Computed values

[r²SCAN+rVV10] bare Co(0001), reaction MoCl5 → MoCl4* + Cl* at a full inhibitor layer of (dimethylamino)trimethylsilane (bound by SiMe3(NMe2) → SiC5H14N* + ½ H2; 2.0 per nm²), 1.47 nm² cell (remark: not checked against measurements; the inhibitors move aside, over an unknown barrier): reaction energy (from the separated reactants to the adsorbed products) = -4.31 eV